DFT results

We ran r2SCAN meta-GGA on a Ruddlesden-Popper Sr2MoO4(101) slab (outermost layer half a plane of O, subsurface Sr) and found that its work function is 2.7 eV.

We ran r2SCAN meta-GGA on a Sr2Ni3CuSi2(10-11) slab (space group #156) (outermost layer half a plane of Ni, subsurface Cu) and found that its work function is 3.2 eV.

When a EuRu2Si2(001) slab (space group #139) (outermost layer Si, subsurface 2 Ru) is calculated with r2SCAN meta-GGA, the work function is 4.9 eV.

We ran r2SCAN meta-GGA on a SrCuP(10-11) slab (space group #194) (outermost layer Sr, subsurface Cu) and found that its work function is 2.6 eV.

When a ZrTi2Al4(100) slab (space group #139) (outermost layer 2 Al, subsurface ZrTi2) is calculated with r2SCAN meta-GGA, the work function is 4.5 eV.

We ran r2SCAN meta-GGA on the (110) surface of CuGe2As3 (space group Cc) (ending in Cu over As) and found that its work function is 4.9 eV.

We ran r2SCAN meta-GGA on a Chevrel-phase YMo6S8(01-12) slab (outermost layer S, subsurface half a plane of S and Mo) and found that its work function is 5.2 eV.

When a PtPb3Bi(100) slab (space group #136) (outermost layer Bi, subsurface Pb) is calculated with r²SCAN+rVV10, the work function is 4.1 eV.